When Ag2AsCuTe4 [I-4, tetragonal] is calculated with r²SCAN+D3(BJ)-ATM+SOC, the electronic DOS in a window of about ±0.2 eV centered on the Fermi energy is 0.203 states/eV per atom.

When SiZn4 [I-42m, tetragonal] is calculated with HSE06, the E_f is 0.30 eV per atom.

When chalcopyrite ZnSnP2 [I-42d] (-3% uniaxial strain along [110]) is calculated with r²SCAN, the strain averaged over the two transverse directions is 0.708 %.

We ran PBEsol on NOSb [Cc, monoclinic] (biaxially strained by +0.5% in the (001) plane) and found that its volume per atom is 20.3 Å³/atom.